DFT results

When Tl4SI2 in Pbam is calculated with r²SCAN+rVV10, the E_form is -0.54 eV per atom.
When NaScSnO4 in Pmc21 is calculated with DFT-r2SCAN, the E_form is -2.60 eV per atom.
When ThFe₃Al₂ in Cmmm is calculated with DFT-r2SCAN, the E_form is -0.23 eV per atom.
When Sc₃OsCu₂ in P3̄m1 is calculated with DFT-r2SCAN, the E_form is -0.37 eV per atom.
When La₂ZnNiO₆ in R3̄ is calculated with r²SCAN+U, the E_form is -2.55 eV per atom.
We ran DFT-r2SCAN on V₂S₃ (vanadium sesquisulfide) in P2₁/m and found that its E_form is -1.22 eV per atom.
When IrSbSe₄ in C2/m is calculated with vdW-DF-cx, the E_form is -0.28 eV per atom.
We ran DFT-r2SCAN on NdFe₁₂B₆ in R3̄m and found that its E_form is -0.17 eV per atom.
We ran r²SCAN+rVV10 on RbSrF3 in R3c and found that its E_form is -3.68 eV per atom.
We ran r²SCAN+rVV10 on CuGeAsTe in Pmn21 and found that its E_form is -0.07 eV per atom.
We ran DFT-r2SCAN on MgMnCo4 in F-43m and found that its E_form is -0.04 eV per atom.
We ran r²SCAN+rVV10 on Cs₂LiYBr₆ (cesium lithium yttrium bromide) in Fm3̄m and found that its E_form is -2.10 eV per atom.
When TbMgCo₄ in F4̄3m is calculated with DFT-r2SCAN, the E_form is -0.08 eV per atom.
We ran DFT-r2SCAN on TiV₅C₆ in C2/m and found that its E_form is -0.61 eV per atom.
We ran DFT-r2SCAN on ZrNb₂O₆ in P4₂/mnm and found that its E_form is -3.01 eV per atom.
We ran DFT-r2SCAN on WRh₈ in I4/mmm and found that its E_form is -0.15 eV per atom.